Calculated properties

Calculations on a (10-11) slab of rhombohedral Pd3 S2 (R32) (8.7 Å film) with PBEsol yield a WF of 4.86 eV.
Calculations on a (010) slab of monoclinic Sn2 Sr1 Zn2 (P2_1/m) (9.0 Å film) with r²SCAN yield a WF of 3.85 eV.
Calculations on a (100) slab of monoclinic La2 Mg1 Y1 (C2/m) (7.8 Å film) with HISS yield a WF of 3.05 eV.
Calculations on a (110) slab of tetragonal Hf2 Rh1 Zn1 (P4/mmm) (9.3 Å film) with HSE06 yield a WF of 4.22 eV.